r2SCAN+U run on MnInMoF6 (#163) finished: energy separation between the spin-up and spin-down valence band maxima = 0.59 eV, fully spin-polarised energy range at the bottom of the conduction band = 0.32 eV
r2SCAN+rVV10 run on Sr4BiTe2Br (I4/mmm) finished: heat of formation = -1.83 eV atom⁻¹
r2SCAN+rVV10 run on Cs2CdPdCl6 (#139) finished: calculated Eg = 0.73 eV
r2SCAN run on Hf2Pt2Cu2InAl (#115) finished: elastic constant C11 = 246 GPa, elastic constant C12 = 103 GPa, elastic constant C13 = 156 GPa, elastic constant C33 = 193 GPa, elastic constant C44 = 68.5 GPa, elastic constant C66 = 16.9 GPa
r2SCAN shifted to the HSE06 gap run on Rb2Pb(SeO3)2 (#166) finished: ordinary-ray index of refraction at a wavelength of 589 nm = 1.92, nc(589 nm) = 1.78
r2SCAN run on FeCo2Ni (#123) finished: volume = 10.9 Å³/atom
r2SCAN run on NiMnNp2S5 (#36) finished: ⟨V_Bader⟩(Ni) = 11.6 Å³, ⟨V_Bader⟩(Mn) = 11.3 Å³, ⟨V_Bader⟩(Np) = 19.5 Å³, ⟨V_Bader⟩(S) = 22.5 Å³
r2SCAN run on Pd3Bi2Sb (#63) finished: interband ε2 at 3 eV = 9.1, interband ε2 at 5 eV = 5.5
r2SCAN run on MgTi4Se8 (#12) finished: ρ × λ (worst axis) = 241 ×10⁻¹⁶ Ω m², spin polarization P of the electric current = 95 %
r2SCAN run on SrInGa (Imm2) finished: interband ε2 at 3 eV = 17, interband ε2 at 5 eV = 3.9
r2SCAN run on CsBrO4 (#141) finished: electric field gradient Vzz at Cs = 0.66 ×10²¹ V/m², quadrupole asymmetry parameter for cesium = 0.00, magnitude of the Cs quadrupole coupling constant = 0.055 MHz, highest Cs NQR frequency = 0.012 MHz, electric field gradient Vzz at Br = -0.62 ×10²¹ V/m², quadrupole asymmetry parameter for bromine = 0.00
r2SCAN run on MgPd2Cu (Fm-3m) finished: plasma frequency ωp = 5.77 eV, r.m.s. Fermi speed = 10.2 ×10⁵ m/s, resistivity–mean free path product (ρλ) = 15.2 ×10⁻¹⁶ Ω m²
r2SCAN run on Y3RhZn (#69) finished: ⟨V_Bader⟩(Y) = 18.7 Å³, ⟨V_Bader⟩(Rh) = 31.7 Å³, ⟨V_Bader⟩(Zn) = 31.1 Å³
r2SCAN run on Ta3Ni7 (#2) finished: ⟨V_Bader⟩(Ta) = 13.1 Å³, ⟨V_Bader⟩(Ni) = 12.2 Å³
r2SCAN+U run on RbFe(HPO3)2 (#186) finished: ⟨V_Bader⟩(Rb) = 25.6 Å³, ⟨V_Bader⟩(Fe) = 7.4 Å³, ⟨V_Bader⟩(H) = 8.9 Å³, ⟨V_Bader⟩(P) = 3.6 Å³, ⟨V_Bader⟩(O) = 15.8 Å³
r2SCAN run on Mg3Pd4Sn2 (P-3m1) finished: Pd 4d projected DOS at the Fermi level (states/eV per Pd atom) = 0.18, Sn 5s projected DOS at the Fermi level (states/eV per Sn atom) = 0.061, Sn 5p projected DOS at the Fermi level (states/eV per Sn atom) = 0.52